| Compound | Space group | Method | Color coordinate L* | CIE a* | CIE b* | CIELAB chroma C* |
|---|---|---|---|---|---|---|
| Sr$_{2}$Mo$_{2}$N$_{5}$ | Pmm2 | r²SCAN | 60 | -4 | -5 | 6 |
| Pd$_{6}$PtAu$_{5}$ | Immm | r²SCAN | 82 | 1 | 6 | 6 |
| TiMnCu$_{4}$Al$_{2}$ | P4/mmm | r²SCAN | 74 | 2 | -2 | 3 |
| Y2GeS | I41/amd | r²SCAN | 66 | 1 | 0.00 | 1 |